DFT results

At the PBEsol+DMFT level, Fe$_{2}$Pt$_{2}$Ni$_{5}$ intermetallic (space group C2/m) shows a largest lasting moment of a d shell in the paramagnet of 2.463 μB and a largest instantaneous moment of a d shell of 2.728 μB.